Computed values

La3CuO5Cl [P4/nmm]; r2SCAN+rVV10; magnetic moment per atom 0.00 μB per atom
Na₂CaSb₂ [P4₂/mnm, no. 136]; r2SCAN+rVV10; magnetic moment per atom 0.00 μB per atom